Computed values

crystal & system & theory & remark & coating-induced spin moment change of the ferromagnetic slab [μB per molecule] \\
\hline
bare Ni(111) & ordered monolayer of the carboxylic acid C7H5F9O2 (R-COOH → RCOO* + ½ H2, R = 1H,1H,2H,2H-perfluorohexyl), 2.4 molecules per nm², 1 per cell & optB88-vdW on rev-vdW-DF2 geometries & not checked against measurements; uncertain by about 0.2 μB & 0.2 \\